An isolated sheet of GeGaSbTe4 [R3m, #160] (2 layers) was studied in LDA (remark: doubtful), where its density of states within about 0.2 eV of the Fermi level equals 0.670 states/eV per atom.